r2SCAN+rVV10 with HSE06 band edges predicts that the point defect Ti_{V} in β-V2O5 (2e (0.2, 0.25, 0.4), μi from equilibrium with the host's decomposition phases) has a formation energy at the VBM for charge state +2 of -0.29 eV.